Calculated properties

crystal; space group; observed; theory; remark; formation energy [eV atom⁻¹]
B2 CaHg; -; formation enthalpy = -114 kJ/mol (298 K, Knudsen effusion mass spectrometry); PET-OMAD-S (machine-learned potential); -; -0.62
Sb6C5Se5; Cm; -; DFT-LDA; -; 0.84
aluminum gallium sulfide (Al3GaS6); R3; -; DFT (PBE); -; -0.90
rock salt zinc oxide; -; ZnO (zincite, P63mc): formation enthalpy = -348.3 kJ/mol, or -1.805 eV/atom (298 K); DFT (PBEsol); -; -1.38
lithium gold oxide (Li3AuO); Pm-3m; -; DFT (PBE); -; -1.20
zirconium niobium iridium silicide (ZrNb2IrSi4); Pm; -; MS2; doubtful: it includes the strain energy of another functional's geometry; -0.44
GaH2F; P4/mmm; -; WC; doubtful: it includes the strain energy of another functional's geometry; -0.69
YInAlN3; C2/m; -; MACE-MPA-0 (machine-learned potential); -; -0.74